Simulation summary

Formula & Space group & System & Method & Remark & Energy of substitution [eV] \\
\hline
wurtzite boron phosphide & - & arsenic dopant on a phosphorus site, 1 out of 18 & DFT (LDA) & doubtful: it includes the strain energy of another functional's geometry & 1.0 \\
trigonal MgZn$_5$O$_6$ & P3m1 & phosphorus dopant on an oxygen site (site 2 of 6), 1 out of 18 & DFT (LDA) & doubtful: it includes the strain energy of another functional's geometry & 5.6 \\
rock-salt cadmium oxide & - & chlorine dopant on an oxygen site, 1 out of 16 & PBE+D3 & doubtful & 1.5 \\
monoclinic Si$_5$GeN$_8$ & Pm & indium dopant on a silicon site (site 1 of 5), 1 out of 10 & MACE-MPA-0 (machine-learned potential) & - & 5.5 \\
bcc molybdenum & - & substitutional hafnium atom, 1 out of 32 & LAK & doubtful: it includes the strain energy of another functional's geometry & -0.5 \\
tetragonal KMgScN$_2$ & P$\bar{4}$m2 & bismuth dopant on a magnesium site, 1 out of 8 & DFT-r2SCAN & doubtful: it includes the strain energy of another functional's geometry & 3.7 \\
monoclinic Y$_2$TaNbO$_8$ & C2 & zirconium dopant on an yttrium site (site 2 of 2), 1 out of 4 & DFT-r2SCAN & - & 1.9 \\
cubic perovskite barium ruthenate & Pm$\bar{3}$m & lead dopant on a barium site, 1 out of 7 & MACE-MPA-0 (machine-learned potential) & - & 4.0 \\